Simulation summary

PBEsol run on Sr2RuSnO6 (I4/m, no. 87), under uniaxial strain of +3% in the [110] direction finished: density of states within about 0.2 eV of the Fermi level = 0.456 states/eV per atom, spin polarisation near the Fermi level = -99.46 %, largest spin moment on one atom = 1.383 μB, energy relative to the unstrained cell = 6.901 meV/atom, uniaxial stress, positive in tension = 5.992 GPa
rev-vdW-DF2 run on FeSbTe4 (P2/m, no. 10) finished: density of states within about 0.2 eV of the Fermi level = 0.575 states/eV per atom
PBEsol run on ReO3 (P6322), +3% biaxial strain in the (0001) plane, other dimensions held finished: density of states within about 0.2 eV of the Fermi level = 0.221 states/eV per atom, energy relative to the unstrained cell = 24.22 meV/atom, mean in-plane stress, positive in tension = 10.94 GPa
PBE run on Fe3Al (Fm-3m) finished: density of states within about 0.2 eV of the Fermi level = 0.822 states/eV per atom, mean Fermi velocity = 2.702 10⁵ m/s, spin polarisation near the Fermi level = -48.60 %, largest spin moment on one atom = 2.325 μB; vs experiment: ordered moment 1.46 μB (for Fe, Fe II site, average)